Computed values

compound  space group  case  method  result
BaMgTeSe  Pm  -  PBEsol+D3(BJ)  harmonic average of the effective mass of holes over crystal directions 0.288 m0; mixing energy relative to BaMgTe$_2$ and BaMgSe$_2$ in the R3m structure 29.03 meV atom⁻¹
tetragonal Ba$_2$CaSb$_2$Sc  P$\bar{4}$m2  -  r2SCAN  lattice parameter a 4.824 Å; c-axis length 9.072 Å; crystallographic density D$_x$ 4.744 g/cm^3; average distance from each atom to its closest neighbor 3.298 Å
orthorhombic CuIr$_2$Sc$_3$  Cmmm  -  r2SCAN-L  mean density of states in a window of roughly ±0.2 eV centred on E$_F$ 0.526 states/eV per atom
orthorhombic AlAs$_4$B$_2$Ga  Amm2  -  PBEsol  atomic volume 17.9 Å³/atom
triclinic Au$_4$Br$_3$ISe$_4$  P1  -  PBEsol  CBM effective mass 0.27 m0
monoclinic ordered YSn$_{0.75}$Ge$_{0.25}$  Cm  -  r2SCAN  theoretical bandgap 0.00 eV
rhombohedral Au$_3$K$_3$P$_2$  R$\bar{3}$m  -  r2SCAN+D4  low-frequency dielectric constant 13.3
orthorhombic AlBaPtSn$_2$  Imm2  -  MACE-MPA-0 (machine-learned potential)  B$_0$ 55 GPa
orthorhombic SSe$_2$TeZn$_4$  Pmm2  shear strain of +1.2% between the [100] and [010] directions  PET-MAD-S 1.6 (machine-learned potential)  lowest optical phonon frequency at Γ (imaginary shown as negative) 55.82 cm^-1
tetragonal Ir$_5$Ru$_3$  P4/mmm  -  HSE06  E$_f$ -0.03 eV/atom
BaCaO6RaTe  F-43m, No. 216  -  vdW-DF2  atomic volume 16.3 Å³/atom
orthorhombic BrCl$_3$Li$_2$Mg  Amm2  -  r2SCAN  mean Cl–neighbor distance (4 nearest neighbors) 2.568 Å